Computed values

gaseous RhCp(C2Me2), name: (2-butyne)(cyclopentadienyl)rhodium by G0W0@ωB97X-D3(BJ)//ωB97X-D3(BJ) (remark: not checked against measurements) → BE of occupied level 19 (levels counted from the highest, degeneracies grouped) 21.3 eV, BE of occupied level 20 (levels counted from the highest, degeneracies grouped) 22.6 eV, BE of occupied level 21 (levels counted from the highest, degeneracies grouped) 23.1 eV, BE of occupied level 22 (levels counted from the highest, degeneracies grouped) 24.4 eV, BE of occupied level 23 (levels counted from the highest, degeneracies grouped) 27.1 eV